orthorhombic La2Mg4CoPd in Amm2, orthorhombic by r2SCAN + spin-orbit coupling -> magnetocrystalline anisotropy constant 0.051 MJ/m³, magnetocrystalline anisotropy energy 0.061 meV per magnetic atom
cubic Ba2LaIrO6 in Fm-3m, cubic by DFT-r2SCAN -> spin-wave stiffness 438 meV Å², micromagnetic exchange constant 2.2 pJ/m
CsBa2Ta3O10 in P4/mmm, K on Ba's site, in the growth that favours it most by r2SCAN with HSE06 band edges (remark: further charges may be stable) -> E_form (E_F at midgap) 0.77 eV
cubic NiZr6Cl15 in Im-3m, cubic by DFT-HSE06 -> maximum absolute local magnetic moment on Ni (atomic-sphere integration) 0.36 μ_B, maximum absolute local magnetic moment on Zr (atomic-sphere integration) 0.12 μ_B
monoclinic Li2CeBiSe4 in P2/m, monoclinic by DFT-r2SCAN -> principal component of the electric field gradient at the bismuth site 2.21 ×10²¹ V/m², asymmetry parameter of the electric field gradient at Bi 0.03, absolute value of the nuclear quadrupole coupling constant of bismuth 22.6 MHz, highest nuclear quadrupole resonance frequency of bismuth 3.76 MHz
monoclinic BiPd2F8 in C2/m, monoclinic by DFT-r2SCAN -> Weiss temperature θ_W 94 K, magnon bandwidth W 379 meV
hexagonal Ta2AuC in P6_3/mmc, hexagonal by DFT-r2SCAN -> absolute value of the nuclear quadrupole coupling constant of gold 563 MHz, highest nuclear quadrupole resonance frequency of gold 281 MHz, principal component of the electric field gradient at the carbon site 0.04 ×10²¹ V/m²
monoclinic Cs2AuZnO in P2_1/m, monoclinic by r2SCAN+rVV10 -> principal component of the electric field gradient at the gold site -34.3 ×10²¹ V/m², asymmetry parameter of the electric field gradient at Au 0.78, absolute value of the nuclear quadrupole coupling constant of gold 454 MHz, highest nuclear quadrupole resonance frequency of gold 249 MHz
monoclinic Sb2Te3 in C2/m, monoclinic, native Sb interstitial by DFT-HSE06 (remark: From another starting structure this defect rearranged the whole cell, so a lower form exists, its energies are upper limits, and its levels may be wrong) -> transition level (3+/+) above E_v 0.27 eV, transition level (3+/+) below E_c 0.24 eV
monoclinic Li2Fe2Cl7 in C2/m, monoclinic by r2SCAN+U+rVV10 shifted to the HSE06 gap -> ideal solar cell efficiency for a 0.5 μm thick absorber with direct absorption only 13.7 %
orthorhombic Lu2ZrO5 in Cmcm, orthorhombic, Zr-site Nb by r2SCAN with HSE06 band edges -> triple acceptor level (2-/3-) above E_v 5.70 eV, triple acceptor level (2-/3-) below E_c 0.10 eV
orthorhombic V5CrRu6 in Cmmm, orthorhombic by r2SCAN + spin-orbit coupling -> orbital moment μ_L of Cr for b-axis magnetisation 0.007 μ_B, m_orb(Cr) for M ∥ c 0.002 μ_B